Simulation summary

[PW91] (110) chalcopyrite-type ZnSiP2 surface, 13.4 Å film (remark: doubtful: it includes the strain energy of another functional's geometry): surface energy = 0.83 J/m²